We ran r²SCAN on Cu substituting for Al at the Σ5 (310)[001] symmetric tilt grain boundary in CsCl-type RuAl (one solute atom per 0.84 nm²) (remark: not checked against measurements) and found that its segregation energy at the most stable site, relative to a substitutional site in bulk RuAl (negative = favorable segregation) is -0.83 eV.

When Si substituting for Ru at the metastable form of the coincidence interface of RuAl(110) with O-terminated α-quartz SiO2(0001) (one solute atom per 1.26 nm², matched at 10:6 surface cells, rotated by 0°, SiO2 strained by 1.1% and -1%) is calculated with GGA-PBEsol (remark: not checked against measurements; an idealized interface, with no sites tried inside the SiO2; the partner has distorted; the clean interface may be only metastable; the interface was relaxed in a higher electronic state), the segregation energy at the most stable site, relative to a substitutional site in bulk RuAl (negative = favorable segregation) is -3.10 eV.

We ran r²SCAN on Cl substituting for Ru at the RuAl(110)/Ta-terminated WC-type TaN(0001) coincidence interface (one impurity atom per 1.51 nm², near-coincidence match of 6:10 surface cells, in-plane rotation 24.7°, misfit accommodated by straining TaN 1.6% and -0.5%) (remark: not checked against measurements; an idealized interface, with no sites tried inside the TaN) and found that its segregation energy at the most stable site, relative to a substitutional site in bulk RuAl (negative = favorable segregation) is -0.52 eV.

When Si substituting for Al at the coincidence interface of RuAl(110) with Si-terminated 3C-SiC(111) (substitutional at the most loosely packed Al site, 1.64 nm² per solute, 13:20 supercell matching, rotation 16.1°, in-plane strain in SiC of 0.8% and -1.3%) is calculated with r²SCAN (remark: not checked against measurements; an idealized interface, with no sites tried inside the SiC; the host has moments that may be an artifact), the segregation energy from substitutional solution in the RuAl bulk (negative when the solute is bound) is 0.34 eV.

We ran r²SCAN on S_Ru substitutional defect at the coincidence-site interface of RuAl(110) and TiN(111) with N termination of TiN (on the highest-compression Ru site, 1 solute per 1.64 nm², 13:21 surface-cell ratio, 11.3° in-plane rotation, TiN under 1.7% and -1.2% strain) (remark: not checked against measurements; an idealized interface, with no sites tried inside the TiN) and found that its segregation energy from substitutional solution in the RuAl bulk (negative when the solute is bound) is -1.08 eV.

We ran RPBE on Cl substituting for Al at the coincidence interface of RuAl(110) with Ti(0001) (one solute atom per 1.26 nm², matched at 10:18 surface cells, rotated by 5.3°, Ti strained by -2.2% and -4.2%) (remark: not checked against measurements; an idealized interface, with no sites tried inside the Ti) and found that its segregation energy at the most stable site, relative to a substitutional site in bulk RuAl (negative = favorable segregation) is -1.32 eV.